Calculated properties

## PbCd2ZnSe4 [#8]
DFT-r2SCAN results
cell length a: 15.45 Å
unit cell dimension b: 4.262 Å
cell length c: 8.169 Å

## Ag2In2TeSe3 [C2]
DFT-HSE06 results
heat of formation: -0.52 eV per atom